{"formula": "Al1 B2 Ti3", "sg": "Pmmm", "xc": "DFT (r2SCAN)", "bulk modulus [GPa]": 160, "shear modulus [GPa]": 110, "Young's modulus [GPa]": 269}
{"formula": "F17 K5 O4 V10", "sg": "Cmm2", "xc": "r²SCAN+U", "largest atomic moment [μB]": 2.25, "magnetisation [T]": 0.00, "lead of parallel spins over the best other order [meV per magnetic atom]": -146}